At the PBE+D3(BJ) level, the point defect Se(i)[0] in HfS3SeZr [P3m1, #156] (24-atom cell, from the pure elements) shows a formation energy of 1.8 eV.
According to PBE, a neutral Te vacancy in CsRbTeBr6 [F-43m] (36-atom cell, from the pure elements) has a formation energy of 3.8 eV.